Calculated properties

Zn5Se4S (space group I-4) by r²SCAN → 58.4 nm reflectivity calculated with time-dependent DFT 4.8 %, 30.4 nm reflectivity calculated with time-dependent DFT 0.18 %, TD-DFT optical penetration depth δ_p at λ = 58.4 nm 19.2 nm, TD-DFT optical penetration depth δ_p at λ = 30.4 nm 54.3 nm
K₂VTe₃O₁₂ (space group No. 166), (101̄1) slab by r²SCAN → valence band maximum below the vacuum level 4.6 eV
IrSbSe4 (space group C2/m), (100) surface by r2SCAN+rVV10 → surface energy 0.2 J m⁻²
lutetium nickel borocarbide (space group No. 139) by r²SCAN → heat of formation -0.6 eV atom⁻¹
Nd₃ThN₄ (space group No. 65) by r²SCAN → heat of formation -1.7 eV atom⁻¹
MoO(PO₄) (space group No. 9) by HSE06, on the structure from r2SCAN+U, of the electrons alone, at long wavelengths → optical anisotropy Δn 0.099, index of refraction 1.900
MnAu₅ (space group No. 59) by r²SCAN → ρ_calc 16.71 g/cm3, energy above the convex hull of competing phases 13 meV per atom, atomisation energy per atom 3.52 eV atom⁻¹, N(E_F) 0.26 per eV per atom
Bi₄As₃S (space group No. 6) by GGA-PBEsol → ρ_calc 8.66 g/cm3, energy above the convex hull of competing phases 45 meV per atom, N(E_F) 0.44 per eV per atom